formula & symmetry & system & method & remark & result \\
\hline
Lu$_{2}$C$_{2}$N$_{4}$O & C2/c & -1.5% (001) biaxial strain & DFT (r2SCAN) & - & strain energy per atom 4.576 meV/atom; avg. in-plane stress (+ = tension) -3.809 GPa \\
CoNiP & P4/nmm & +3% (100) biaxial strain & DFT (r2SCAN) & doubtful & strain energy per atom 20.15 meV/atom \\
ZnCdGe2P2As2 & C2 & +3% shear strain between [010] and [100] & CHGNet 0.3.0 (machine-learned potential) & - & strain energy per atom 0.533 meV/atom; shear stress σ$_{s}$ 0.270 GPa \\
In$_{5}$GaP$_{3}$Sb$_{3}$ & P3m1 & uniaxial strain ∥ [0001]: -1.2% & DFT (PBEsol) & - & strain energy per atom 1.170 meV/atom; longitudinal stress in uniaxial tension (+) or compression (−) -1.073 GPa \\
zinc indium selenide & R3m & +2% (0001) biaxial strain & rev-vdW-DF2 & - & strain energy per atom 5.877 meV/atom; avg. in-plane stress (+ = tension) 1.757 GPa \\
Ta$_{2}$VO$_{6}$ & P4$_{2}$/mnm & +1% (001) biaxial strain & MACE-MPA-0 (machine-learned potential) & not the ground state & strain energy per atom 2.297 meV/atom; avg. in-plane stress (+ = tension) 3.025 GPa \\
Y$_{2}$RePt$_{3}$Si$_{4}$ & P$\bar{4}$m2 & (001) biaxial strain, ε$_{∥}$ = +4.5%, ε$_{⊥}$ = 0 & PET-MAD-S 1.6 (machine-learned potential) & - & strain energy per atom 62.49 meV/atom; avg. in-plane stress (+ = tension) 12.18 GPa \\
RuIrO$_{4}$ & Pmn2$_{1}$ & -1.2% (001) biaxial strain & SevenNet-0 (machine-learned potential) & - & strain energy per atom 1.870 meV/atom; avg. in-plane stress (+ = tension) -2.224 GPa \\
Sr3MoO6 & C2/m & -2.25% uniaxial strain along [010], other dimensions held & DFT (r2SCAN) & - & strain energy per atom 4.670 meV/atom; longitudinal stress in uniaxial tension (+) or compression (−) -4.224 GPa \\
Nb3VO10 & P1 & +1.6% biaxial strain in the (001) plane & PET-OMAD-S (machine-learned potential) & - & strain energy per atom 3.656 meV/atom; avg. in-plane stress (+ = tension) 3.043 GPa \\
BaSe$_{2}$Mo$_{2}$O$_{11}$ & Cmc2$_{1}$ & +1.5% (010) biaxial strain & DFT (PBEsol) & - & strain energy per atom 1.948 meV/atom; avg. in-plane stress (+ = tension) 1.487 GPa \\
Cs$_{3}$RbSn$_{4}$Bi$_{4}$ & Cm & uniaxial strain ∥ [001]: -3% & DFT (r2SCAN) & - & strain energy per atom 3.595 meV/atom; longitudinal stress in uniaxial tension (+) or compression (−) -0.846 GPa \\
CuSnO2 & C2/m & -3% biaxial strain in the (010) plane & MACE-MPA-0+D3(BJ) (machine-learned potential) & - & strain energy per atom 8.325 meV/atom; avg. in-plane stress (+ = tension) -2.693 GPa \\
Ti$_{3}$Re$_{8}$Al & P3m1 & -1.5% (0001) biaxial strain & PET-OMat-S (machine-learned potential) & - & strain energy per atom 8.146 meV/atom; avg. in-plane stress (+ = tension) -5.385 GPa \\
Mg$_{6}$Pd$_{2}$AlGa & Pmm2 & uniaxial strain ∥ [010]: +0.5% & DFT (r2SCAN) & doubtful & strain energy per atom 0.049 meV/atom \\
Ag$_{2}$GeTe$_{3}$ & Cmc2$_{1}$ & -3% (100) biaxial strain & DFT (PBEsol) & - & strain energy per atom 11.91 meV/atom; avg. in-plane stress (+ = tension) -1.964 GPa \\
Ga$_{2}$Al$_{4}$P$_{5}$As & P3m1 & -1.5% (0001) biaxial strain & PET-OMAD-S (machine-learned potential) & - & strain energy per atom 5.076 meV/atom; avg. in-plane stress (+ = tension) -2.678 GPa \\
CrTi$_{2}$HfN$_{4}$ & Cmmm & uniaxial strain ∥ [010]: +0.5% & PET-OMat-S (machine-learned potential) & - & strain energy per atom 0.321 meV/atom; longitudinal stress in uniaxial tension (+) or compression (−) 2.105 GPa \\
InAl11O17 & P63/mmc & +1% biaxial strain in the (10-10) plane & r²SCAN+rVV10 & - & strain energy per atom 2.196 meV/atom; avg. in-plane stress (+ = tension) 3.262 GPa \\
Zr$_{6}$CN$_{4}$O & C2 & (001) biaxial strain, ε$_{∥}$ = +3%, ε$_{⊥}$ = 0 & PET-OMat-S (machine-learned potential) & - & strain energy per atom 32.61 meV/atom; avg. in-plane stress (+ = tension) 13.38 GPa \\
HRhS$_{2}$ & Pmn2$_{1}$ & -1.6% (010) biaxial strain & r²SCAN+rVV10 & - & strain energy per atom 4.878 meV/atom; avg. in-plane stress (+ = tension) -3.092 GPa \\
PtPd$_{2}$Au & P4/mmm & +2% (001) biaxial strain & HSE12s+SOC & doubtful & strain energy per atom 4.431 meV/atom \\
BeMg$_{3}$S$_{2}$Se$_{2}$ & R3m & -0.75% (10$\bar{1}$0) biaxial strain & PET-OMAD-S (machine-learned potential) & - & strain energy per atom 0.626 meV/atom; avg. in-plane stress (+ = tension) -0.636 GPa \\
Hf2Nb2WC5 & R3m & +1.6% biaxial strain in the (0001) plane, other dimensions held & MACE-MPA-0 (machine-learned potential) & - & strain energy per atom 13.06 meV/atom; avg. in-plane stress (+ = tension) 10.87 GPa \\
CeNi$_{2}$P$_{2}$ & I4/mmm & +1.6% (100) biaxial strain & DFT (PBEsol) & - & strain energy per atom 6.330 meV/atom; avg. in-plane stress (+ = tension) 4.359 GPa \\
CdZrN$_{2}$ & I4$_{1}$/amd & uniaxial strain ∥ [001]: +0.5% & DFT (r2SCAN) & - & strain energy per atom 0.086 meV/atom; longitudinal stress in uniaxial tension (+) or compression (−) 0.589 GPa \\
NpSi$_{3}$ & P4/mmm & +2.4% (001) biaxial strain & PET-OMat-S (machine-learned potential) & - & strain energy per atom 10.09 meV/atom; avg. in-plane stress (+ = tension) 4.060 GPa \\
anatase TiO2 & I41/amd & -2% biaxial strain in the (001) plane & Buckingham (force field) & - & strain energy per atom 12.57 meV/atom; avg. in-plane stress (+ = tension) -9.015 GPa \\
PtP & R-3m & -3% biaxial strain in the (0001) plane & PET-MAD-S 1.6 (machine-learned potential) & - & strain energy per atom 16.52 meV/atom; avg. in-plane stress (+ = tension) -4.573 GPa \\
FeSeO & P2$_{1}$/c & (100) biaxial strain, ε$_{∥}$ = +2.4%, ε$_{⊥}$ = 0 & hybrid DFT (HSE06) & - & strain energy per atom 14.35 meV/atom; avg. in-plane stress (+ = tension) 7.536 GPa \\
Li$_{2}$Au$_{2}$SeS & C2/m & +1% (010) biaxial strain & PET-MAD-S 1.6 (machine-learned potential) & - & strain energy per atom 0.719 meV/atom; avg. in-plane stress (+ = tension) 0.444 GPa \\
Li2RhGa & F-43m & -2.4% biaxial strain in the (001) plane & hybrid DFT (HSE06) & doubtful & strain energy per atom 1.386 meV/atom \\